First-principles data

* InGaZnO4 in a low-density amorphous state at 5.24 g/cm³, O atom (neighbours Ga at 1.84 Å (which has 4 O), Ga at 1.88 Å (4 O), In at 2.24 Å (6 O); 3.07 Å from the defect) at an O vacancy holding one H (charge -1; as H on metal; the missing O was bonded to 1 In and 2 Zn; nearest metals Zn at 1.9 Å, In at 2.4 Å, Zn at 2.8 Å, Ga at 3.2 Å and Ga at 3.4 Å): HSE06 ΔSCF on r²SCAN geometries (remark: not checked against measurements; a learned potential made the glass; metals trap two of the electrons, and in HSE06 such forms are almost never as stable as charge +1; without the cell's charged background, about 0.2 eV higher per unit of positive charge) O 1s chemical shift in binding energy, referenced to the average of all O sites in the defect-free film 0.35 eV
* alpha-quartz SiO2, Cu interstitial defect, net magnetization 0 μB (q = +1), 1 μB (q = 0): HSE06 (remark: one charge is never the lowest (negative U); from an extrapolated curve; such values missed their lab check) structural relaxation energy of the q = 0 state from the atomic positions of the q = +1 state 1.81 eV